Formula & System & Theory & Remark & Log10 of the forward rate constant in s⁻¹ (200 °C) & Log10 of the forward rate constant in s⁻¹ (300 °C) & Log10 of the forward rate constant in s⁻¹ (400 °C) \\
\hline
reaction Mo(PhEt)2* → Mo(PhEt)* + PhEt* on Mo(110) precovered with 4.6 O per nm² & 1.75 nm² cell, PhEt: ethylbenzene & harmonic transition-state theory on rev-vdW-DF2 & this method missed its lab check on clean surfaces' barriers; the path may rise further; only an estimate, as no saddle converged; may be too fast, as any rise to the separated fragments isn't counted & 2.8 & 4.4 & 5.5 \\